Calculated properties

Crystal, Symmetry, Case, Functional, net magnetization [Bohr magnetons per atom]
IrNi5, Amm2, "(010) surface, 6.4 Å film", DFT-PBEsol, 0.66
Co₂PtNi₈(001) surface, "C2/m, no. 12", 5.4 Å film, vdW-DF-C09, 0.87
U₄Ir₄GaSn, "P4/m, no. 83", -, MS0, 0.19
FeCo₅Ni₁₂(010) surface, "Cmmm, no. 65", 10.5 Å film, r2SCAN+rVV10, 1.15
MgMoF6, C2/m, "sheet, 2 layers", r2SCAN+D3(BJ)-ATM, 0.25
RhCo(001) surface, "C2/m, no. 12", 4.3 Å film, DFT-PBEsol, 1.41
FeIr₅In₄(110) surface, "P4/mmm, no. 123", 8.5 Å film, DFT-r2SCAN, 0.47
CoV, -, "(110) thin film, about 10 Å thick, with Ru for the outermost Co", DFT-PBEsol, 0.50